DFT results

When H diffusion along the Σ5 (310)[001] symmetric tilt grain boundary in fcc Cu is calculated with GGA-PBEsol (remark: the same calculation in r2SCAN missed its lab check), the activation energy for migration of interstitial H along [001] is 0.22 eV and the activation energy for migration of interstitial H along [1$\bar{3}$0] is 0.21 eV.